Calculated properties

Within r2SCAN meta-GGA, Nb_Ti at the unstable stacking fault along the 1/3[-12-10] slip path on (10-10) in Ti [No. 194] (remark: not checked against measurements; this method probably overstates the magnetism) is found to have a segregation energy at the site closest to the fault plane (negative = bound) of -0.237 eV. Manganese on an aluminum site at an antiphase domain boundary lying on (112) in NiAl [No. 221] (with a shift of 1/2[11-1]) was studied in PBEsol on r²SCAN geometries (remark: not checked against measurements), where its segregation energy at the site closest to the fault plane (negative = bound) equals -0.244 eV.